Computed values

SnF4 (Ccce)
functional: r²SCAN+rVV10 shifted to the HSE06 gap
onset of direct absorption at 1 per μm: 5.59 eV
calculated onset above band gap: 0.07 eV
onset of direct absorption at 10 per μm: 6.12 eV
direct absorption at 589 nm: 0.00 per μm
efficiency of an ideal solar cell 0.5 μm thick by direct absorption: 0.0 %

Li4GaRh3O8 (R-3m)
functional: r²SCAN shifted to the HSE06 gap
onset of direct absorption at 1 per μm: 3.59 eV
calculated onset above band gap: 0.22 eV
onset of direct absorption at 10 per μm: 3.79 eV
direct absorption at 589 nm: 0.00 per μm
efficiency of an ideal solar cell 0.5 μm thick by direct absorption: 1.0 %

Rb2AcScS4 (P2/m)
functional: r²SCAN+rVV10 shifted to the HSE06 gap
onset of direct absorption at 1 per μm: 3.24 eV
calculated onset above band gap: 0.22 eV
onset of direct absorption at 10 per μm: 3.60 eV
direct absorption at 589 nm: 0.00 per μm
efficiency of an ideal solar cell 0.5 μm thick by direct absorption: 2.6 %

CsTl2SbCl6 (R3)
functional: r²SCAN+rVV10 shifted to the HSE06 gap
onset of direct absorption at 1 per μm: 3.96 eV
calculated onset above band gap: 0.11 eV
onset of direct absorption at 10 per μm: 4.41 eV
direct absorption at 589 nm: 0.00 per μm
efficiency of an ideal solar cell 0.5 μm thick by direct absorption: 0.1 %

AgCrP2O7 (P2_1/c)
functional: r²SCAN+U shifted to the HSE06 gap
onset of direct absorption at 1 per μm: 4.88 eV
calculated onset above band gap: 0.17 eV
onset of direct absorption at 10 per μm: 5.83 eV
direct absorption at 589 nm: 0.00 per μm
efficiency of an ideal solar cell 0.5 μm thick by direct absorption: 0.0 %

MgBeGeO4 (I-4)
functional: r²SCAN shifted to the HSE06 gap
onset of direct absorption at 1 per μm: 5.99 eV
calculated onset above band gap: 0.16 eV
onset of direct absorption at 10 per μm: 6.58 eV
direct absorption at 589 nm: 0.00 per μm
efficiency of an ideal solar cell 0.5 μm thick by direct absorption: 0.0 %

K3Tm2ScSe6 (C2/m)
functional: r²SCAN+rVV10 shifted to the HSE06 gap
remark: 4f levels left out
onset of direct absorption at 1 per μm: 3.34 eV
calculated onset above band gap: 0.77 eV
onset of direct absorption at 10 per μm: 3.48 eV
direct absorption at 589 nm: 0.00 per μm
efficiency of an ideal solar cell 0.5 μm thick by direct absorption: 1.6 %

KNbOBr4 (C2)
functional: r²SCAN+rVV10 shifted to the HSE06 gap
onset of direct absorption at 1 per μm: 2.84 eV
calculated onset above band gap: 0.04 eV
onset of direct absorption at 10 per μm: 2.99 eV
direct absorption at 589 nm: 0.00 per μm
efficiency of an ideal solar cell 0.5 μm thick by direct absorption: 6.5 %

RaPbCl4 (P4/mmm)
functional: r²SCAN+rVV10 shifted to the HSE06 gap
onset of direct absorption at 1 per μm: 4.71 eV
calculated onset above band gap: 0.49 eV
onset of direct absorption at 10 per μm: 5.79 eV
direct absorption at 589 nm: 0.00 per μm
efficiency of an ideal solar cell 0.5 μm thick by direct absorption: 0.0 %

Zr2ON2 (P1)
functional: r²SCAN shifted to the HSE06 gap
onset of direct absorption at 1 per μm: 3.35 eV
calculated onset above band gap: 0.59 eV
onset of direct absorption at 10 per μm: 3.87 eV
direct absorption at 589 nm: 0.00 per μm
efficiency of an ideal solar cell 0.5 μm thick by direct absorption: 2.3 %

Sr2CrTaO6 (I4/m)
functional: r²SCAN+U shifted to the HSE06 gap
onset of direct absorption at 1 per μm: 4.80 eV
calculated onset above band gap: 0.86 eV
onset of direct absorption at 10 per μm: 5.01 eV
direct absorption at 589 nm: 0.00 per μm
efficiency of an ideal solar cell 0.5 μm thick by direct absorption: 0.0 %

CsHS3 (P21)
functional: r²SCAN+rVV10 shifted to the HSE06 gap
onset of direct absorption at 1 per μm: 3.12 eV
calculated onset above band gap: 0.31 eV
onset of direct absorption at 10 per μm: 3.42 eV
direct absorption at 589 nm: 0.00 per μm
efficiency of an ideal solar cell 0.5 μm thick by direct absorption: 2.9 %

C7H6Cl4N2O2 (Cc)
functional: r²SCAN+rVV10 shifted to the HSE06 gap
onset of direct absorption at 1 per μm: 3.82 eV
calculated onset above band gap: 0.03 eV
onset of direct absorption at 10 per μm: 3.86 eV
direct absorption at 589 nm: 0.00 per μm
efficiency of an ideal solar cell 0.5 μm thick by direct absorption: 0.2 %

C2P4O4S4F4 (P2/c)
functional: r²SCAN+rVV10 shifted to the HSE06 gap
onset of direct absorption at 1 per μm: 5.15 eV
calculated onset above band gap: 0.19 eV
onset of direct absorption at 10 per μm: 5.21 eV
direct absorption at 589 nm: 0.00 per μm
efficiency of an ideal solar cell 0.5 μm thick by direct absorption: 0.0 %

Bi(SO4)F (Pnma)
functional: r²SCAN shifted to the HSE06 gap
onset of direct absorption at 1 per μm: 5.75 eV
calculated onset above band gap: 0.04 eV
onset of direct absorption at 10 per μm: 5.94 eV
direct absorption at 589 nm: 0.00 per μm
efficiency of an ideal solar cell 0.5 μm thick by direct absorption: 0.0 %

C20H12Cl4N2O2 (P-1)
functional: r²SCAN+rVV10 shifted to the HSE06 gap
onset of direct absorption at 1 per μm: 4.23 eV
calculated onset above band gap: 0.00 eV
onset of direct absorption at 10 per μm: 4.27 eV
direct absorption at 589 nm: 0.00 per μm
efficiency of an ideal solar cell 0.5 μm thick by direct absorption: 0.0 %

C12H21ClO3Sn2 (P-1)
functional: r²SCAN+rVV10 shifted to the HSE06 gap
onset of direct absorption at 1 per μm: 5.68 eV
calculated onset above band gap: 0.33 eV
onset of direct absorption at 10 per μm: 5.93 eV
direct absorption at 589 nm: 0.00 per μm
efficiency of an ideal solar cell 0.5 μm thick by direct absorption: 0.0 %

Al2TiCl8 (P2_1/c)
functional: r²SCAN+U+rVV10 shifted to the HSE06 gap
onset of direct absorption at 1 per μm: 4.59 eV
calculated onset above band gap: 1.42 eV
onset of direct absorption at 10 per μm: 6.55 eV
direct absorption at 589 nm: 0.00 per μm
efficiency of an ideal solar cell 0.5 μm thick by direct absorption: 0.0 %

Li2HoBiS4 (P2/m)
functional: r²SCAN shifted to the HSE06 gap
remark: 4f levels left out
onset of direct absorption at 1 per μm: 3.14 eV
calculated onset above band gap: 0.48 eV
onset of direct absorption at 10 per μm: 3.65 eV
direct absorption at 589 nm: 0.00 per μm
efficiency of an ideal solar cell 0.5 μm thick by direct absorption: 2.9 %

C8H14ClN3O4S (P2_1)
functional: r²SCAN+rVV10 shifted to the HSE06 gap
onset of direct absorption at 1 per μm: 4.17 eV
calculated onset above band gap: 0.00 eV
onset of direct absorption at 10 per μm: 4.76 eV
direct absorption at 589 nm: 0.00 per μm
efficiency of an ideal solar cell 0.5 μm thick by direct absorption: 0.0 %

TlCdVO4 (P2_1/m)
functional: r²SCAN+rVV10 shifted to the HSE06 gap
onset of direct absorption at 1 per μm: 4.31 eV
calculated onset above band gap: 0.33 eV
onset of direct absorption at 10 per μm: 4.48 eV
direct absorption at 589 nm: 0.00 per μm
efficiency of an ideal solar cell 0.5 μm thick by direct absorption: 0.0 %

Fr2Zn3F8 (C2/m)
functional: r²SCAN shifted to the HSE06 gap
onset of direct absorption at 1 per μm: 7.32 eV
calculated onset above band gap: 1.13 eV
onset of direct absorption at 10 per μm: 8.22 eV
direct absorption at 589 nm: 0.00 per μm
efficiency of an ideal solar cell 0.5 μm thick by direct absorption: 0.0 %

KThCl5 (C2/c)
functional: r²SCAN+rVV10 shifted to the HSE06 gap
onset of direct absorption at 1 per μm: 5.89 eV
calculated onset above band gap: 0.00 eV
onset of direct absorption at 10 per μm: 6.14 eV
direct absorption at 589 nm: 0.00 per μm
efficiency of an ideal solar cell 0.5 μm thick by direct absorption: 0.0 %

Li3Mg2UO6 (C2/m)
functional: r²SCAN+U shifted to the HSE06 gap
onset of direct absorption at 1 per μm: 4.14 eV
calculated onset above band gap: 0.13 eV
onset of direct absorption at 10 per μm: 5.89 eV
direct absorption at 589 nm: 0.00 per μm
efficiency of an ideal solar cell 0.5 μm thick by direct absorption: 0.0 %

InZrF5 (C2/c)
functional: r²SCAN shifted to the HSE06 gap
onset of direct absorption at 1 per μm: 4.43 eV
calculated onset above band gap: 0.12 eV
onset of direct absorption at 10 per μm: 4.98 eV
direct absorption at 589 nm: 0.00 per μm
efficiency of an ideal solar cell 0.5 μm thick by direct absorption: 0.0 %

C11H9ClN4OS2 (P-1)
functional: r²SCAN+rVV10 shifted to the HSE06 gap
onset of direct absorption at 1 per μm: 3.68 eV
calculated onset above band gap: 0.02 eV
onset of direct absorption at 10 per μm: 3.68 eV
direct absorption at 589 nm: 0.00 per μm
efficiency of an ideal solar cell 0.5 μm thick by direct absorption: 0.6 %

C9H8N2O (P2_1)
functional: r²SCAN+rVV10 shifted to the HSE06 gap
onset of direct absorption at 1 per μm: 3.44 eV
calculated onset above band gap: 0.04 eV
onset of direct absorption at 10 per μm: 3.47 eV
direct absorption at 589 nm: 0.00 per μm
efficiency of an ideal solar cell 0.5 μm thick by direct absorption: 1.5 %

Sr2InS4 (P-1)
functional: r²SCAN+rVV10 shifted to the HSE06 gap
onset of direct absorption at 1 per μm: 3.62 eV
calculated onset above band gap: 0.86 eV
onset of direct absorption at 10 per μm: 4.17 eV
direct absorption at 589 nm: 0.00 per μm
efficiency of an ideal solar cell 0.5 μm thick by direct absorption: 3.1 %

SnGeO4 (Cmmm)
functional: r²SCAN shifted to the HSE06 gap
onset of direct absorption at 1 per μm: 3.79 eV
calculated onset above band gap: 0.82 eV
onset of direct absorption at 10 per μm: 5.12 eV
direct absorption at 589 nm: 0.00 per μm
efficiency of an ideal solar cell 0.5 μm thick by direct absorption: 0.3 %

RbNaPoCl6 (P312)
functional: r²SCAN+rVV10 shifted to the HSE06 gap
onset of direct absorption at 1 per μm: 4.60 eV
calculated onset above band gap: 0.01 eV
onset of direct absorption at 10 per μm: 4.67 eV
direct absorption at 589 nm: 0.00 per μm
efficiency of an ideal solar cell 0.5 μm thick by direct absorption: 0.0 %

Sb(SeO3)F (P21/m)
functional: r²SCAN+rVV10 shifted to the HSE06 gap
onset of direct absorption at 1 per μm: 4.98 eV
calculated onset above band gap: 0.16 eV
onset of direct absorption at 10 per μm: 5.14 eV
direct absorption at 589 nm: 0.00 per μm
efficiency of an ideal solar cell 0.5 μm thick by direct absorption: 0.0 %

C28H16Cd2N4O8 (P-1)
functional: r²SCAN+rVV10 shifted to the HSE06 gap
onset of direct absorption at 1 per μm: 3.58 eV
calculated onset above band gap: 0.11 eV
onset of direct absorption at 10 per μm: 3.93 eV
direct absorption at 589 nm: 0.00 per μm
efficiency of an ideal solar cell 0.5 μm thick by direct absorption: 0.6 %